[PBE+D3] 4H-SiC [P63mc], (10-10) surface, 10.7 Å film, hydrogen-capped: electron affinity = 2.45 eV
[GGA-PBEsol] schiavinatoite (BNbO4), (110) face, 8.9 Å film: electron affinity = 5.32 eV
[r²SCAN] CuPt-ordered In0.5Ga0.5Sb (11-20), 8.9 Å film: electron affinity = 3.91 eV
[PBE+D3(BJ)] ordered In0.5Ga0.5S [R3m], two-dimensional crystal, 3 layers (remark: doubtful): electron affinity = 5.10 eV
[GGA-PBE] zinc-blende CdS (110) [F-43m], 16.5 Å film: electron affinity = 4.65 eV; vs experiment: CdS (P63mc): electron affinity 4.5 eV (approximate value)
[GGA-PBEsol] As1 Cl1 Fe1 (010) [Pmn21], 17.2 Å film (remark: doubtful): electron affinity = 4.73 eV
[r²SCAN] ordered ZnSe0.5Te0.25S0.25 (100) [I-42m], 5.7 Å film: electron affinity = 3.55 eV
[PBE+D3(BJ)] ordered In0.75Ga0.25S [Cm], two-dimensional crystal, 2 layers (remark: doubtful): electron affinity = 4.78 eV
[GGA-PBEsol] ordered Sc2SeTe0.5S1.5, two-dimensional crystal (remark: doubtful): electron affinity = 5.26 eV
[revPBE+D3(BJ)] Cd1 Cl2 [R-3m], two-dimensional crystal, 3 layers: electron affinity = 4.05 eV
[revPBE] Hg1 Mg1 S3 Zn1 (11-20) [P3m1], 4.0 Å film: electron affinity = 3.29 eV
[GGA-PBE] CdAs2O6 [P-31m], (11-20) surface, 7.3 Å film: electron affinity = 5.84 eV